First-principles data

- CsNbB2O6 (Pmn21), Ba on Cs's site: r2SCAN with HSE06 band edges (remark: further charges may be stable) transition level below conduction band (+1/0) 0.74 eV
- corundum-type Ta₂Mg₄O₉, Ta-on-Mg antisite, Wyckoff position 4d (1/3, 2/3, 0.31): r2SCAN with HSE06 band edges transition level below conduction band (-1/-2) 0.14 eV
- cubic Sc₂Ni₂O₇ (No. 227), N substitutional on O, 48f site at (0.34, 0.12, 0.12): r2SCAN with HSE06 band edges transition level below conduction band (0/-1) 0.04 eV
- SrTiO3 (P4mm), Ti on Sr's site: r2SCAN with HSE06 band edges (remark: further charges may be stable; By its imaginary polar vibration the perfect crystal would distort at 0 K, and these numbers are for the undistorted form) transition level below conduction band (+2/+1) 0.66 eV
- fergusonite NbYO₄ (No. 15), F substitutional on O, 8f site at (0.16, 0.29, 0.66): r2SCAN with HSE06 band edges (remark: further charges may be stable) transition level below conduction band (+1/0) 0.97 eV, transition level below conduction band (0/-1) 0.53 eV
- β-K₂CO₃, K interstitial: r2SCAN with HSE06 band edges (remark: further charges may be stable) transition level below conduction band (+1/0) 0.86 eV
- thortveitite-type Y₂Si₂O₇, Ni substitutional on Y: r2SCAN with HSE06 band edges transition level below conduction band (-2/-3) 0.10 eV
- trigonal MoAgSbO₆ (No. 163), vacant O site: DD-RSH-CAM (remark: further charges may be stable; The perfect crystal gains by a distortion that a defect or a carrier set off in another calculation, so it is probably unstable at 0 K, and these numbers are for the undistorted form) transition level below conduction band (+2/+1) 0.86 eV